Simulation summary

Q: What does HSE06 give for Y on Ge's site in diamond-cubic Ge (space group Fd-3m) (charge +1, Y relaxed off the site) (remark: from a small supercell, whose images affect the defect strongly; rough, as an atom is too loosely held to be harmonic)?
A: The minimum principal value of the onsite force-constant tensor Φii of the yttrium atom is 4.1 eV/Å², the Y self-force constant in the principal direction of intermediate stiffness is 6.3 eV/Å² and the on-site IFC of Y (stiffest axis) is 12.9 eV/Å².

Q: What does GGA-PBEsol give for Y at the Ga position in β-gallium sesquioxide (charge-neutral, on the Ga(oct) sublattice)?
A: The minimum principal value of the onsite force-constant tensor Φii of the yttrium atom is 13.6 eV/Å², the Y self-force constant in the principal direction of intermediate stiffness is 19.3 eV/Å² and the on-site IFC of Y (stiffest axis) is 22.6 eV/Å².

Q: What does r²SCAN give for Y on Si's site in 3C-SiC (space group F-43m) (charge -1)?
A: The onsite force constant Φii of the yttrium atom along any direction is 22.2 eV/Å².

Q: What does GGA-PBEsol give for Y at the Ga position in gallium monophosphide (GaP) (charge state q = 0) (remark: from a small supercell, whose images affect the defect strongly)?
A: The onsite force constant Φii of the yttrium atom along any direction is 10.8 eV/Å².